alpha-Al2O3 [No. 167], Si_Al–H_i pair, net spin 1 μB at charge +1 and 0 μB at charge 0, in a metastable form at charge 0 by HISS (remark: one charge is never the lowest (negative U); such values missed their lab check) => full width at half maximum of the emission band at 0 K for electron capture at charge +1 0.89 eV, spectral width of the emission at T = 0 K (h⁺ capture, initial q = 0) 0.93 eV
wurtzite GaN [P63mc], As on N's site next to a vacancy of N, net spin 0 μB at charge +3 and 1 μB at charge +2, in a metastable form at charge +2 by HSE06 (remark: one charge is never the lowest (negative U); such values missed their lab check) => full width at half maximum of the emission band at 0 K for electron capture at charge +3 0.39 eV
HfZrO4 [No. 7], point defect N_i, net spin 0 μB at charge +3 and 1 μB at charge +2, in a metastable form at charge +3 by r²SCAN (remark: a lower electronic state was found; such values missed their lab check) => full width at half maximum of the emission band at 0 K for electron capture at charge +3 0.51 eV
m-HfO2, Ba_Hf–F_O pair, on the O site with 3 Hf neighbours at a mean 2.08 Å, net spin 1 μB at charge 0 and 0 μB at charge -1 by HSE06 (remark: one charge is never the lowest (negative U); such values missed their lab check) => full width at half maximum of the emission band at 0 K for electron capture at charge 0 0.55 eV
4H-SiC [P63mc], Al on Si's site next to Si on C's site, on the quasi-cubic site of C and the quasi-cubic site of Si, net spin 0 μB at charge +1 and 1 μB at charge 0 by r²SCAN (remark: such values missed their lab check) => full width at half maximum of the emission band at 0 K for electron capture at charge +1 0.35 eV
AlN, point defect N_i, net spin 2 μB at charge +1 and 1 μB at charge 0 by HSE06 (remark: such values missed their lab check) => full width at half maximum of the emission band at 0 K for electron capture at charge +1 0.54 eV, spectral width of the emission at T = 0 K (h⁺ capture, initial q = 0) 0.63 eV
Si, Al_Si–Cr_i pair, net spin 4 μB at charge +1 and 5 μB at charge 0 by HSE06 (remark: such values missed their lab check) => full width at half maximum of the emission band at 0 K for electron capture at charge +1 0.10 eV
beta-Ga2O3 [No. 12], C_O–V_O pair, on the O site with 4 Ga neighbours at a mean 2.01 Å and the O site with 3 Ga neighbours at a mean 1.87 Å, net spin 0 μB at charge +2 and 1 μB at charge +1, in a metastable form at charge +1 by HSE06 (remark: one charge is never the lowest (negative U); one vibration describes it poorly; the host also self-traps holes; such values missed their lab check) => spectral width of the emission at T = 0 K (h⁺ capture, initial q = +1) 0.46 eV
diamond (C), S_C–V_C pair, net spin 1 μB at charge -1 and 0 μB at charge -2 by HSE06 (remark: such values missed their lab check) => full width at half maximum of the emission band at 0 K for electron capture at charge -1 0.30 eV, spectral width of the emission at T = 0 K (h⁺ capture, initial q = -2) 0.30 eV